Simulation summary

Formula & Space group & System & Method & Remark & Result & observed \\
\hline
SnGe$_{2}$O$_{6}$ & C2 & neutral Ge self-interstitial (Ge$_{i}$), 36-atom cell, from the pure elements & PBE & doubtful: it includes the strain energy of another functional's geometry & formation energy E$_{f}$ 1.62 eV & - \\
Rb$_{2}$SBr$_{3}$I$_{3}$ & R3m & Sr at the Rb position (Sr$_{Rb}$) (site 1 of 2), 12.5% Sr & PBEsol & - & unit cell dimension a 7.587 Å; unit-cell parameter c 18.33 Å; average of the 12 shortest interatomic distances from the doping site 3.641 Å; ΔV$_{atom}$/V$_{atom}$ -1.686 % & - \\
NaPt$_{2}$Se$_{3}$ (sodium platinum selenide) & P6$_{3}$mc & - & r²SCANh & - & computed width of the largest electronic gap close to E$_{F}$ 1.693 eV; computed occupied-unoccupied gap 1.693 eV & - \\
FeNiTlS2 & I-4m2 & - & SevenNet-0 (machine-learned potential) & not the ground state & elastic constant C$_{44}$ 4.89 GPa & - \\
ordered BiOBr$_{0.5}$Cl$_{0.5}$ & Imma & ultrathin sheet, 1 layer & MACE-MPA-0+D3(BJ) (machine-learned potential) & - & ΔH$_{f}$ -1.44 eV atom⁻¹ & - \\
NbPdSi (niobium palladium silicide) & Pnma & (001) surface, 3.7 Å film & PBE & - & surface energy γ 2.05 J m-2 & - \\
Sb$_{2}$Se$_{2}$Te & R-3m & ultrathin sheet, 2 layers & PBE+D3(BJ) & - & cleaving energy 0.43 J m-2 & - \\
D023 Pd$_{3}$Tl & - & neutral H at an interstitial site (H$_{i}$), 32-atom cell, Pd-rich & PBEsol & - & formation energy E$_{f}$ -0.61 eV & - \\
W$_{2}$NbC$_{3}$ (tungsten niobium carbide) & Cm & - & SCAN & doubtful: it includes the strain energy of another functional's geometry & ΔH$_{f}$ -0.14 eV atom⁻¹ & - \\
YAl$_{2}$GaN$_{4}$ (yttrium aluminum gallium nitride) & P2/m & - & r2SCAN & - & average electron effective mass 0.28 mₑ & - \\
ordered Si$_{0.5}$Ge$_{0.5}$ & R3m & neutral Si self-interstitial (Si$_{i}$), under +0.5% of biaxial strain in the (0001) plane ({111} on the underlying cubic axes), 32-atom cell, Si-rich & MACE-MPA-0 (machine-learned potential) & - & formation energy E$_{f}$ 2.76 eV & - \\
Na2MgSe2 & Ibam & As substituting for Se, 1 in 12 & r2SCAN & - & unit cell dimension a 6.992 Å; lattice parameter b 11.51 Å; unit-cell parameter c 6.287 Å; average of the 7 shortest interatomic distances from the doping site 2.967 Å; ΔV$_{atom}$/V$_{atom}$ 0.387 % & - \\
MgZnCdO$_{3}$ (magnesium zinc cadmium oxide) & Cm & - & PBE & - & average electron effective mass 0.19 mₑ & - \\
TiGeO$_{4}$ & Cmmm & (010) surface, 6.5 Å film & PBE & - & CBM depth below vacuum 6.00 eV & - \\
Ga$_{3}$PBi$_{2}$ & Imm2 & (100) surface, 4.2 Å film & LDA & - & CBM depth below vacuum 3.93 eV & - \\
ordered InAs$_{0.4}$Sb$_{0.6}$ & Cm & Se at the Sb position (Se$_{Sb}$) (site 3 of 3), 1 in 9 & PBE & - & computed occupied-unoccupied gap 0.000 eV & - \\
CdZnTe2 & P3m1 & (11-20) surface, 6.7 Å film & HSE06 & - & computed energy band gap 2.69 eV & - \\
Si3CSn2 & P3m1 & - & r2SCAN & - & unit cell dimension a 3.877 Å; unit-cell parameter c 9.647 Å & - \\
ScInSi$_{2}$O$_{7}$ & C2 & neutral Si vacancy (V$_{Si}$), 33-atom cell & PBE & - & net μ$_{spin}$ per cell 4 μB; highest spin magnetic moment among all atomic sites 0.830 μB & - \\
NbBiTe4 & No. 74 & (110) surface plane, 11.4 Å thin film & AM05 & - & E$_{vac}$ − E$_{F}$ 4.90 eV & - \\
zinc-blende GaP & F-43m & (110) surface, 11.6 Å film & PBEsol & - & CBM depth below vacuum 4.31 eV & electron affinity 3.45 eV (single crystal, (110) face, cleaved surface, approximate preliminary value, photoemission) \\
Nb$_{3}$MoO$_{8}$ (niobium molybdenum oxide) & - & ultrathin sheet & optB88-vdW & doubtful & density of states within about 0.4 eV of the Fermi energy 0.464 states/eV per atom & - \\
iron (Fe) & Fm-3m & - & rSCAN & doubtful & density of states within about 0.4 eV of the Fermi energy 1.597 states/eV per atom & - \\
YGe$_{3}$ (yttrium germanide) & Cmcm & (001) surface, 3.9 Å film & r2SCAN & - & surface energy γ 0.86 J m-2 & - \\
demicheleite-(Cl) (bismuth sulfochloride) & - & neutral S self-interstitial (S$_{i}$), 24-atom cell, from the pure elements & TPSS & doubtful: it includes the strain energy of another functional's geometry & formation energy E$_{f}$ 1.86 eV & - \\
Ge$_{3}$C & R3m & - & r²SCAN+D3(BJ) & - & density of states within about 0.4 eV of the Fermi energy 0.105 states/eV per atom & - \\
ordered GaSe$_{0.5}$S$_{0.5}$ & C2/m & ultrathin sheet, 1 layer & PET-MAD-S 1.6+D3(BJ) (machine-learned potential) & - & cleaving energy 0.30 J m-2 & - \\
Pt-Ni-Al compound Pt$_{3}$NiAl$_{6}$ & P3m1 & Cu at the Pt position (Cu$_{Pt}$) (site 2 of 3), 1 in 9 & r²SCAN+SOC & - & density of states within about 0.4 eV of the Fermi energy 0.194 states/eV per atom & - \\
Al$_{6}$P$_{3}$Sb$_{2}$As & C2 & (100) surface, 18.4 Å film & PBEsol & - & computed energy band gap 0.70 eV & - \\
MgFeF4 & Cmmm & (100) surface, 13.3 Å film & LDA & doubtful: it includes the strain energy of another functional's geometry & surface energy γ 0.70 J m-2 & - \\
ordered In$_{0.25}$Ga$_{0.75}$Se & Cm & - & HSE06@PBE & - & computed minimum vertical band gap 1.221 eV & - \\
ordered Sb$_{2}$Se$_{1.5}$Te$_{1.5}$ & Pm & ultrathin sheet, 1 layer & HSE06@PBE & doubtful & ionization potential (IP) 4.84 eV & - \\